First-principles data

Ba1 C1 Cd2 Te1 in P3m1 was studied in PET-MAD-S 1.6 (machine-learned potential) (remark: without LO-TO splitting), where its highest Γ-point phonon frequency equals 430 cm^-1.

Within PBE, Ge3SnSi2N8 in Pm is found to have a density of 4.742 g cm⁻³, a mean nearest-neighbour (NN) spacing of 1.802 Å, a unit-cell parameter a of 8.052 Å, a b lattice parameter of 3.097 Å, a lattice constant c of 8.140 Å and a β angle of the conventional unit cell of 119.4 degrees.

Within MACE-MPA-0 (machine-learned potential), a (11-20)-oriented surface of alpha-germanium monotelluride in R3m (10.4 Å thick film) is found to have a surface energy per unit area of 0.3 J/m2.

A neutral Pt vacancy (next to 6 Te) in PtSTe in P-3m1 (24-atom cell, from the pure elements) was studied in MACE-MPA-0 (machine-learned potential) (remark: doubtful: it includes the strain energy of another functional's geometry), where its E_f equals 1.1 eV.

Within PBEsol, a (11-20)-oriented surface of Ge1 Si3 in P3m1 (H-terminated 5.8 Å slab) is found to have a surface formation energy with respect to the bulk and H₂ molecules of 0.223 J/m2.

Within HSE06@PBE, a sheet of 1T-SnSe2 in P-3m1 (1 layer) is found to have a theoretical bandgap energy of 1.4 eV. In the lab, bulk SnSe2 (CdI2 type, P-3m1) shows a band gap of 1.03 eV (single crystal, 77 K, indirect, forbidden transitions, phonon energy ignored, optical absorption edge).

A (100)-oriented surface of N4 Nb1 Ti3 in I4/mmm (4.3 Å thick film) was studied in PBE, where its work function equals 2.7 eV.

Within PBE, the (010) surface of Sn2CdSeTe2 in P21/m (8.8 Å film) is found to have a surface energy per unit area of 0.1 J/m2.

Within PBE, a (111)-oriented surface of c-silicon (H-terminated 9.4 Å slab) is found to have an ionisation energy of 4.8 eV.

The (11-20) surface of MgNiO2 in R-3m (4.5 Å film) was studied in PBEsol, where its surface energy per unit area equals 1.8 J/m2.

The (100) surface of RhGe in Pnma (5.7 Å film) was studied in PBE (remark: doubtful: it includes the strain energy of another functional's geometry), where its surface energy per unit area equals 1.9 J/m2.

Cd1 Pb3 S6 Sn2 in Pm was studied in PBE, where its atomic volume equals 26 Å³ per atom.